{"compound": "Hf2SnSb3", "space_group": "P-4m2", "method": "r2SCAN", "electronic DOS at the Fermi energy [per eV per atom]": 0.31}
{"compound": "trigonal AgZn₆Al₃", "space_group": "P3̄m1", "method": "r2SCAN", "electronic DOS at the Fermi energy [per eV per atom]": 0.25}
{"compound": "tetragonal Fe₃Co₄Ir", "space_group": "P4/mmm", "method": "r2SCAN", "electronic DOS at the Fermi energy [per eV per atom]": 0.66}
{"compound": "monoclinic Sc₅TiC₄", "space_group": "C2/m", "method": "r2SCAN", "electronic DOS at the Fermi energy [per eV per atom]": 0.20}